Calculated properties

| formula | symmetry | case | functional | remark | principal ²⁷Al hyperfine value (smallest in size) [MHz] | principal ²⁷Al hyperfine value (middle in size) [MHz] | principal ²⁷Al hyperfine value (largest in size) [MHz] |
|---|---|---|---|---|---|---|---|
| wurtzite AlN | P63mc | Sc on Al's site next to Ti on Al's site, charge 0, spin 1/2, about Cs symmetry, nucleus: Al with 4 N at 1.88 to 1.91 Å, 3.02 Å from the atom with the most spin | DFT-HSE06 | the isotropic part lacks core polarization | 23.7 | 24.5 | 27.4 |
| rutile TiO2 | P42/mnm | Al on Ti's site next to interstitial H, charge -1, spin 1/2, about C1 symmetry, nucleus: Al with 6 O at 1.87 to 1.97 Å, part of the defect, 3.49 Å from the atom with the most spin | DFT-HSE06 | the isotropic part lacks core polarization | -0.19 | -0.23 | 0.83 |
| theta-aluminium oxide | - | F dopant on an O site paired with a F dopant on an O site, charge +1, spin 1/2, on the O site with 3 Al at a mean 1.83 Å and the O site with 3 Al at a mean 1.79 Å, about C1 symmetry, nucleus: Al with 2 O at 1.76 to 1.77 Å and 2 F at 1.85 to 1.90 Å, with the most spin | DFT-HSE06 | this charge is never the stable one; the isotropic part lacks core polarization | 736 | 736 | 826 |
| beta-gallia | - | Al dopant on a Ga site paired with a Fe dopant on a Ga site, charge 0, spin 5/2, on the Ga site with 6 O at a mean 2.00 Å and the Ga site with 6 O at a mean 2.00 Å, about C1 symmetry, nucleus: Al with 6 O at 1.89 to 2.00 Å, part of the defect, 3.03 Å from the atom with the most spin | DFT-HSE06 | the isotropic part lacks core polarization | 0.25 | 0.48 | 2.56 |